Relaxed structures from a DFT study of N on O's site at the perfect basal screw dislocation in ZnO (P63mc)

They can include metastable forms and reference structures, such as a clean host or a free molecule. Learned potentials proposed many of the starting structures, and made any amorphous part.

The defect in the dipole's cell (NO287Zn288, charge +2, net moment 1.4 μB), relaxed in r2SCAN:
576
Lattice="16.8602 -15.5683 1.6174 16.7856 15.5684 -1.618 0 0 12.941" pbc="T T T"
O 23.581 7.44 -0.669
Zn 10.486 8.083 -0.655
O 12.35 7.468 -0.469
Zn 21.725 8.091 -0.478
O 21.722 10.07 -0.466
Zn 12.35 10.689 -0.484
O 21.722 4.879 -0.373
Zn 12.361 5.492 -0.398
O 17.969 7.478 -0.384
Zn 16.101 8.095 -0.381
O 16.101 10.072 -0.387
Zn 17.971 10.693 -0.38
O 16.107 4.877 -0.301
Zn 17.974 5.503 -0.296
O 17.962 12.669 -0.302
Zn 16.094 13.286 -0.297
O 12.34 2.273 -0.185
Zn 21.712 2.912 -0.195
O 17.965 2.282 -0.128
Zn 16.098 2.905 -0.125
O 16.138 -0.309 0.132
Zn 18.004 0.315 0.127
O 21.763 -0.305 0.19
Zn 12.383 0.312 0.195
O 3.931 2.281 0.208
Zn 30.109 2.901 0.188
O 18 -2.9 0.307
Zn 16.129 -2.282 0.299
Zn 23.608 0.333 0.333
O 12.386 -2.912 0.384
Zn 21.745 -2.281 0.4
O 10.539 -0.307 0.413
N 26.308 2.19 0.383
Zn 7.713 2.86 0.46
O 23.61 -2.886 0.611
Zn 10.529 -2.272 0.583
O 7.714 4.839 0.588
Zn 26.371 5.472 0.622
O 10.527 -5.508 0.681
Zn 23.616 -4.868 0.654
O 27.349 -5.503 0.938
Zn 24.515 8.087 0.946
Zn 6.797 -4.864 0.968
O 6.79 -2.884 1.011
Zn 27.341 -2.259 1.023
O 24.545 4.804 1.046
Zn 9.549 5.47 1.004
O 9.544 7.452 0.963
O 20.776 7.479 1.139
Zn 13.293 8.091 1.148
O 13.293 10.069 1.129
O 29.194 -2.9 1.23
Zn 4.927 -2.279 1.225
O 27.339 -0.276 1.171
Zn 24.541 2.82 1.221
O 13.303 4.871 1.22
Zn 20.778 5.507 1.242
O 15.16 7.474 1.236
Zn 18.909 8.099 1.234
O 18.909 10.075 1.237
Zn 15.161 10.689 1.23
Zn 20.78 10.69 1.152
Zn 6.78 0.347 1.291
O 9.488 2.241 1.253
O 18.913 4.882 1.323
Zn 15.169 5.498 1.315
O 15.151 12.665 1.316
Zn 18.904 13.288 1.317
O 4.936 -0.304 1.434
Zn 29.196 0.321 1.415
O 20.763 2.279 1.421
Zn 13.289 2.903 1.434
O 32.956 -0.309 1.485
Zn 1.179 0.315 1.494
O 15.155 2.281 1.491
Zn 18.901 2.91 1.489
O 15.185 -13.291 1.747
O 18.95 -0.307 1.747
Zn 15.194 0.312 1.747
Zn 18.932 -12.659 1.753
O 13.333 -0.312 1.817
Zn 20.812 0.327 1.8
O 29.134 2.283 1.804
Zn 4.877 2.91 1.829
O 18.944 -10.686 1.919
Zn 15.201 -10.071 1.922
O 15.193 -2.905 1.918
Zn 18.937 -2.28 1.923
O 13.335 -10.702 2.02
Zn 20.81 -10.064 2.003
O 15.195 -8.097 2.001
Zn 18.94 -7.472 2.006
O 18.944 -5.495 2.002
Zn 15.196 -4.88 2.005
O 20.806 -2.901 2.019
Zn 13.324 -2.283 1.999
O 24.606 -0.283 2.002
Zn 9.549 0.329 2.021
Zn 27.283 2.937 1.992
O 20.809 -8.088 2.103
Zn 13.327 -7.479 2.085
O 13.331 -5.505 2.101
Zn 20.812 -4.88 2.088
O 6.708 2.248 2.051
O 9.573 -2.895 2.204
Zn 24.558 -2.256 2.226
Zn 6.761 5.47 2.209
O 9.582 -8.124 2.276
Zn 24.552 -7.483 2.296
O 24.557 -5.5 2.272
Zn 9.586 -4.872 2.296
O 27.332 4.878 2.252
O 7.734 -5.503 2.586
Zn 26.41 -4.868 2.556
O 26.397 -2.886 2.636
Zn 7.743 -2.253 2.635
O 10.506 4.853 2.623
O 23.579 7.445 2.561
Zn 10.485 8.084 2.579
Zn 23.588 5.466 2.654
O 3.985 -2.899 2.84
Zn 26.358 0.343 2.831
O 23.522 2.243 2.84
Zn 12.361 5.492 2.837
O 12.35 7.469 2.765
Zn 21.723 8.092 2.757
O 16.1 10.072 2.846
O 21.721 10.071 2.768
Zn 12.353 10.681 2.751
Zn 30.144 -2.281 2.85
O 7.792 -0.28 2.866
Zn 10.485 2.89 2.871
O 16.106 4.877 2.933
O 21.718 4.882 2.86
Zn 17.973 5.504 2.939
O 17.969 7.478 2.851
Zn 16.1 8.095 2.853
Zn 17.97 10.693 2.855
O 17.962 12.669 2.932
Zn 16.093 13.286 2.936
O 30.144 -0.308 3.023
O 12.34 2.273 3.05
Zn 21.69 2.914 3.044
O 2.124 -0.306 3.109
Zn 3.988 0.329 3.059
Zn 32.011 0.311 3.102
O 17.962 2.282 3.106
Zn 16.095 2.905 3.11
O 17.993 -13.287 3.369
Zn 16.129 -12.664 3.364
O 16.137 -0.308 3.367
O 21.754 -0.31 3.427
Zn 12.383 0.312 3.43
Zn 18.004 0.316 3.362
O 3.931 2.281 3.443
Zn 30.102 2.905 3.42
O 16.138 -10.693 3.54
Zn 18.005 -10.066 3.536
O 17.999 -2.901 3.541
Zn 16.129 -2.281 3.534
O 21.752 -10.684 3.62
Zn 12.405 -10.066 3.638
O 18.002 -8.091 3.624
Zn 16.132 -7.473 3.619
O 16.136 -5.498 3.624
Zn 18.003 -4.877 3.618
O 12.386 -2.912 3.618
Zn 21.744 -2.284 3.636
O 10.539 -0.308 3.648
Zn 23.594 0.34 3.581
O 26.313 2.25 3.62
O 12.389 -8.095 3.706
Zn 21.754 -7.478 3.72
O 21.756 -5.498 3.706
Zn 12.389 -4.887 3.718
Zn 7.713 2.859 3.695
O 23.609 -2.887 3.847
Zn 10.529 -2.272 3.818
O 7.713 4.838 3.823
O 23.612 -8.116 3.913
Zn 10.521 -7.484 3.896
O 10.526 -5.506 3.915
Zn 23.616 -4.869 3.889
Zn 26.367 5.484 3.872
O 27.349 -5.503 4.17
Zn 6.796 -4.862 4.204
O 6.789 -2.882 4.246
Zn 9.549 5.469 4.239
O 9.545 7.45 4.197
Zn 24.512 8.088 4.181
Zn 27.351 -2.273 4.266
O 24.537 4.838 4.28
O 27.358 -0.308 4.423
Zn 24.538 2.863 4.423
O 20.775 7.481 4.374
Zn 13.294 8.087 4.383
O 13.295 10.063 4.366
Zn 20.779 10.692 4.386
O 29.208 -2.912 4.465
Zn 4.926 -2.278 4.46
Zn 6.78 0.346 4.526
O 9.488 2.241 4.488
O 13.303 4.871 4.455
Zn 20.776 5.509 4.478
O 15.162 7.473 4.471
Zn 18.908 8.099 4.469
O 18.909 10.076 4.471
Zn 15.163 10.686 4.465
O 18.91 4.883 4.557
Zn 15.169 5.497 4.551
O 15.157 12.662 4.552
Zn 18.903 13.288 4.552
O 4.936 -0.303 4.669
O 32.956 -0.309 4.716
Zn 1.179 0.314 4.728
Zn 29.203 0.312 4.652
O 15.154 2.281 4.727
O 20.752 2.277 4.661
Zn 13.288 2.902 4.669
Zn 18.894 2.912 4.726
O 15.179 -13.289 4.977
Zn 18.932 -12.659 4.987
O 18.945 -0.309 4.984
Zn 15.193 0.312 4.982
Zn 20.807 0.326 5.037
O 29.161 2.269 5.039
O 13.332 -0.313 5.052
Zn 4.877 2.909 5.064
O 18.944 -10.686 5.153
Zn 15.203 -10.07 5.159
Zn 20.81 -10.064 5.238
O 15.196 -8.096 5.237
Zn 18.94 -7.472 5.241
O 18.943 -5.495 5.237
Zn 15.196 -4.879 5.24
O 15.193 -2.904 5.153
Zn 13.323 -2.283 5.234
Zn 18.936 -2.281 5.158
O 24.614 -0.286 5.228
Zn 27.312 2.896 5.233
O 13.338 -10.698 5.255
O 20.808 -8.089 5.337
Zn 13.329 -7.475 5.326
O 13.331 -5.501 5.338
Zn 20.811 -4.881 5.323
O 20.804 -2.903 5.255
Zn 9.549 0.328 5.256
O 6.708 2.248 5.286
O 9.573 -2.896 5.44
Zn 6.76 5.468 5.444
O 9.581 -8.11 5.515
Zn 24.551 -7.487 5.531
O 24.555 -5.505 5.507
Zn 9.586 -4.873 5.531
Zn 24.563 -2.259 5.459
O 27.33 4.854 5.48
O 7.732 -5.5 5.821
Zn 26.409 -4.878 5.792
O 23.576 7.454 5.799
Zn 10.486 8.078 5.814
O 26.396 -2.9 5.876
Zn 7.743 -2.254 5.871
O 10.506 4.852 5.858
Zn 23.583 5.476 5.893
O 12.352 7.466 6.001
Zn 21.719 8.095 5.993
O 21.72 10.074 6.004
Zn 12.355 10.676 5.986
O 3.985 -2.898 6.075
Zn 30.149 -2.288 6.086
O 7.791 -0.281 6.102
Zn 26.372 0.328 6.057
O 23.529 2.243 6.056
Zn 10.485 2.889 6.107
O 21.716 4.882 6.095
Zn 12.362 5.49 6.073
O 17.97 7.478 6.087
Zn 16.101 8.094 6.089
O 16.101 10.07 6.082
Zn 17.971 10.692 6.091
O 16.106 4.877 6.169
Zn 17.973 5.504 6.176
O 17.965 12.668 6.168
Zn 16.096 13.283 6.172
O 2.123 -0.306 6.343
O 30.155 -0.317 6.261
Zn 3.988 0.329 6.295
Zn 32.017 0.309 6.338
O 12.34 2.272 6.286
O 17.959 2.282 6.345
Zn 16.093 2.905 6.346
Zn 21.698 2.912 6.273
O 17.992 -13.287 6.602
Zn 16.127 -12.665 6.594
O 16.135 -0.309 6.603
Zn 18.001 0.315 6.598
O 21.758 -0.31 6.66
Zn 12.383 0.311 6.666
O 3.931 2.281 6.678
Zn 30.114 2.903 6.652
O 16.14 -10.694 6.775
Zn 18.005 -10.066 6.771
O 17.998 -2.901 6.777
Zn 16.128 -2.281 6.77
Zn 23.6 0.343 6.802
O 26.31 2.234 6.843
O 21.751 -10.685 6.855
Zn 12.398 -10.072 6.874
O 12.387 -8.099 6.942
O 18.003 -8.092 6.86
Zn 16.133 -7.473 6.855
O 16.135 -5.498 6.86
O 21.755 -5.5 6.942
Zn 18.003 -4.877 6.854
O 12.387 -2.91 6.855
Zn 21.745 -2.283 6.87
O 10.539 -0.308 6.884
Zn 7.713 2.859 6.931
Zn 21.754 -7.48 6.955
Zn 12.389 -4.884 6.955
O 23.612 -8.119 7.148
Zn 10.523 -7.48 7.134
Zn 23.616 -4.87 7.123
O 23.609 -2.89 7.08
Zn 10.529 -2.273 7.053
O 7.713 4.838 7.059
Zn 26.37 5.475 7.097
O 10.527 -5.503 7.152
O 27.351 -5.51 7.406
Zn 6.796 -4.862 7.44
O 9.545 7.449 7.433
Zn 24.514 8.088 7.417
O 6.789 -2.882 7.482
Zn 27.354 -2.281 7.498
O 24.537 4.835 7.513
Zn 9.549 5.467 7.475
Zn 24.538 2.861 7.64
O 20.775 7.481 7.61
Zn 13.294 8.085 7.619
O 13.296 10.062 7.602
Zn 20.778 10.692 7.623
O 29.21 -2.917 7.7
Zn 4.926 -2.279 7.696
O 27.365 -0.315 7.659
O 9.488 2.241 7.724
O 13.304 4.871 7.692
Zn 20.777 5.507 7.713
O 15.163 7.472 7.707
Zn 18.908 8.098 7.706
O 18.909 10.075 7.708
Zn 15.164 10.685 7.701
Zn 6.78 0.346 7.762
O 18.911 4.882 7.793
Zn 15.17 5.496 7.787
O 15.158 12.661 7.788
Zn 18.903 13.288 7.789
O 4.935 -0.304 7.905
Zn 29.21 0.307 7.883
O 20.757 2.277 7.895
Zn 13.289 2.902 7.906
O 32.96 -0.311 7.954
Zn 1.182 0.314 7.964
O 15.155 2.281 7.965
Zn 18.898 2.911 7.96
O 15.191 -13.292 8.214
Zn 18.932 -12.66 8.221
O 18.945 -0.309 8.218
Zn 15.193 0.312 8.219
O 13.332 -0.313 8.288
Zn 20.807 0.326 8.267
O 29.165 2.265 8.268
Zn 4.876 2.909 8.299
O 18.944 -10.687 8.389
Zn 15.204 -10.071 8.393
O 15.193 -2.905 8.39
Zn 18.936 -2.282 8.392
O 13.34 -10.7 8.489
Zn 20.81 -10.065 8.473
O 15.197 -8.096 8.473
Zn 18.94 -7.473 8.477
O 18.943 -5.496 8.473
Zn 15.196 -4.88 8.476
O 20.803 -2.904 8.488
Zn 13.323 -2.283 8.47
O 24.616 -0.288 8.456
Zn 9.549 0.328 8.491
O 6.708 2.248 8.522
Zn 27.314 2.893 8.451
O 20.808 -8.09 8.573
Zn 13.328 -7.478 8.561
O 13.331 -5.503 8.574
Zn 20.811 -4.882 8.557
O 9.582 -8.117 8.749
O 24.555 -5.509 8.74
O 9.573 -2.895 8.676
Zn 24.563 -2.262 8.689
O 27.332 4.848 8.709
Zn 6.76 5.469 8.68
Zn 24.551 -7.491 8.765
Zn 9.586 -4.872 8.768
Zn 26.409 -4.884 9.025
O 23.578 7.451 9.035
O 7.733 -5.5 9.057
O 26.394 -2.905 9.109
Zn 7.742 -2.255 9.107
O 10.506 4.852 9.094
Zn 23.586 5.474 9.126
Zn 10.486 8.08 9.05
O 12.351 7.468 9.237
Zn 21.721 8.094 9.228
O 21.72 10.073 9.24
Zn 12.356 10.676 9.221
O 3.985 -2.898 9.311
Zn 30.151 -2.292 9.32
O 7.791 -0.281 9.337
Zn 26.374 0.328 9.276
O 23.537 2.241 9.288
Zn 10.484 2.89 9.343
O 21.719 4.881 9.33
Zn 12.362 5.491 9.309
O 17.97 7.477 9.323
Zn 16.101 8.094 9.325
O 16.101 10.07 9.319
Zn 17.971 10.692 9.327
O 16.108 4.876 9.405
Zn 17.975 5.503 9.412
O 17.963 12.669 9.404
Zn 16.094 13.284 9.409
O 30.157 -0.32 9.497
Zn 3.988 0.328 9.531
O 12.34 2.273 9.522
Zn 21.703 2.911 9.505
O 2.123 -0.306 9.58
Zn 32.02 0.308 9.573
O 17.966 2.282 9.582
Zn 16.098 2.905 9.582
O 17.997 -13.288 9.838
Zn 16.134 -12.664 9.83
O 16.137 -0.309 9.838
Zn 18.003 0.315 9.833
O 21.755 -0.311 9.892
Zn 12.383 0.312 9.902
O 3.931 2.28 9.914
Zn 30.12 2.902 9.876
O 16.14 -10.694 10.012
Zn 18.006 -10.066 10.007
O 17.999 -2.901 10.013
Zn 16.128 -2.282 10.005
Zn 23.595 0.338 10.024
O 21.751 -10.685 10.091
Zn 12.398 -10.075 10.106
O 18.003 -8.092 10.095
Zn 16.133 -7.474 10.091
O 16.136 -5.498 10.096
Zn 18.003 -4.877 10.089
O 12.386 -2.914 10.09
Zn 21.744 -2.285 10.103
O 10.539 -0.308 10.119
O 26.325 2.234 10.069
O 12.387 -8.102 10.178
Zn 21.754 -7.48 10.19
O 21.754 -5.5 10.177
Zn 12.388 -4.888 10.19
Zn 7.713 2.86 10.166
O 23.607 -2.894 10.31
Zn 10.529 -2.272 10.289
O 7.713 4.839 10.294
Zn 26.376 5.458 10.331
O 23.612 -8.117 10.385
Zn 10.521 -7.487 10.37
O 10.526 -5.509 10.388
Zn 23.615 -4.874 10.356
O 27.35 -5.507 10.644
Zn 6.797 -4.865 10.677
O 6.79 -2.885 10.718
Zn 27.354 -2.292 10.727
O 24.539 4.831 10.747
Zn 9.549 5.47 10.711
O 9.545 7.451 10.669
Zn 24.518 8.079 10.655
O 20.777 7.479 10.846
O 13.294 10.066 10.841
O 29.212 -2.916 10.936
Zn 4.927 -2.279 10.932
O 27.364 -0.326 10.884
Zn 24.549 2.859 10.865
O 13.304 4.871 10.927
Zn 20.782 5.506 10.949
O 15.161 7.474 10.942
Zn 13.293 8.089 10.856
Zn 18.91 8.098 10.941
O 18.909 10.075 10.943
Zn 15.162 10.687 10.937
Zn 20.779 10.691 10.859
Zn 6.78 0.346 10.997
O 9.488 2.241 10.959
O 18.916 4.881 11.03
Zn 15.169 5.498 11.022
O 15.153 12.663 11.025
Zn 18.904 13.288 11.024
O 4.936 -0.304 11.141
Zn 29.212 0.298 11.116
O 20.771 2.278 11.134
Zn 13.289 2.903 11.141
O 32.957 -0.311 11.192
Zn 1.18 0.314 11.201
O 15.155 2.281 11.199
Zn 18.907 2.909 11.197
O 15.195 -13.293 11.448
Zn 18.932 -12.66 11.459
O 13.333 -0.312 11.523
O 18.949 -0.308 11.454
Zn 15.194 0.312 11.453
Zn 20.812 0.324 11.504
O 29.186 2.259 11.497
Zn 4.877 2.91 11.535
O 18.944 -10.687 11.625
Zn 15.202 -10.071 11.629
O 15.193 -2.906 11.625
Zn 18.937 -2.281 11.628
O 13.337 -10.703 11.725
Zn 20.81 -10.065 11.709
O 15.196 -8.098 11.708
Zn 18.941 -7.472 11.713
O 18.944 -5.495 11.708
Zn 15.195 -4.881 11.712
O 20.806 -2.901 11.725
Zn 13.323 -2.283 11.704
O 24.596 -0.3 11.682
Zn 9.549 0.329 11.727
Zn 27.336 2.84 11.707
O 20.809 -8.089 11.809
Zn 13.326 -7.482 11.797
O 13.33 -5.508 11.81
Zn 20.812 -4.88 11.794
O 6.708 2.248 11.757
O 9.573 -2.897 11.911
Zn 24.556 -2.273 11.922
O 27.325 4.81 11.949
Zn 6.761 5.471 11.915
O 9.585 -8.132 11.986
Zn 24.551 -7.486 12.001
O 24.555 -5.502 11.977
Zn 9.585 -4.873 12.002
O 7.734 -5.508 12.293
Zn 26.41 -4.877 12.263
O 26.394 -2.895 12.345
Zn 7.743 -2.254 12.341
O 10.506 4.853 12.329
Zn 23.594 5.461 12.367
O 3.985 -2.899 12.546
Zn 26.351 0.326 12.468
O 23.555 2.25 12.535
Zn 30.147 -2.286 12.558
O 7.792 -0.281 12.572
Zn 10.485 2.89 12.577
O 30.147 -0.314 12.74
O 2.124 -0.306 12.816
Zn 3.988 0.329 12.766
Zn 32.013 0.309 12.811
O 17.994 -13.288 13.075
Zn 16.129 -12.666 13.07
O 16.138 -10.695 13.247
Zn 18.005 -10.067 13.242
O 21.752 -10.685 13.326
Zn 12.391 -10.086 13.342
O 18.003 -8.092 13.33
Zn 16.133 -7.473 13.325
O 16.136 -5.498 13.33
Zn 18.003 -4.876 13.325
O 12.383 -8.114 13.413
Zn 21.754 -7.478 13.426
O 21.756 -5.497 13.412
Zn 12.388 -4.884 13.424
O 23.613 -8.115 13.62
Zn 10.522 -7.483 13.601
